scandium indium nitride Sc2InN3 (P-3m1) by PET-OMat-S (machine-learned potential) -> formation energy -1.2 eV per atom